First-principles data

| Crystal | Space group | System | Theory | Result |
|---|---|---|---|---|
| BaSrTiRuO6 | F-43m | - | r2SCAN+D3(BJ) | volume 12.3 Å³ per atom |
| CuGe2O5 | P-1 | lattice parameters set to CdGe2O5 values | AK13 | magnetic moment 0.12 μB per atom |
| CrCo2PdN | P4/mmm | - | PBEsol | formation energy -0.14 eV per atom |
| Fe3InSn2 | P6/mmm | at 8 GPa | r2SCAN | density of states within about 0.4 eV of the Fermi level 0.387 states/eV per atom; largest spin moment on one atom 2.255 μB |